Computed values

compound, symmetry, system, theory, remark, result
Sr2CuNi3Sb4, "P-4m2, #115", "neutral Ni vacancy (V_{Ni}) (5-fold site), periodic cell with 30 atoms", r²SCAN+rVV10, -, electronic DOS in a window of about ±0.4 eV centered on the Fermi energy 0.470 states/eV per atom
Co3NiCu2(11-20) surface, "P-6m2, #187", 4.9 Å thick layer, HSE06, -, maximum site-projected spin moment 2.068 Bohr magnetons
ordered SnSe0.25Te0.75, "P2/c, #13", "substitutional As on the Se site (As_{Se}), on 1 of 4 sublattice sites", r2SCAN, "doubtful: the cells may differ in a second way, such as a distortion that only some of them made, so their differences needn't come from the stated change", "unit-cell edge length a 7.671 angstrom; b 9.043 angstrom; c 7.657 angstrom; doped-site bond distance d_avg, averaged over the 6 nearest neighbours 2.960 angstrom; ΔV/V (per-atom volumes) 0.737 %"
Cu2Ag4ZnO8, "I4/mmm, #139", -, r2SCAN, -, volume 14.3 Å3/atom
MnGaAl, "Amm2, #38", -, r2SCAN, -, electronic DOS in a window of about ±0.4 eV centered on the Fermi energy 0.436 states/eV per atom; spin polarization near the Fermi level -18.16 %; maximum site-projected spin moment 2.370 Bohr magnetons
Li2PdI6, "P-31m, #162", "nanosheet, 1-layer slab", rVV10, -, ionization potential (IP) 6.15 eV
L11 AuCu, -, "substitutional Pt on the Au site (Pt_{Au}), on 1 of 16 sublattice sites", r2SCAN, -, "unit-cell edge length a 2.847 angstrom; c 12.61 angstrom; doped-site bond distance d_avg, averaged over the 12 nearest neighbours 2.732 angstrom; ΔV/V (per-atom volumes) -0.439 %"
Sn4GeTe5, R-3m, "(11-20) surface, 4.4 Å film", PBEsol, -, surface formation energy 0.27 J/m2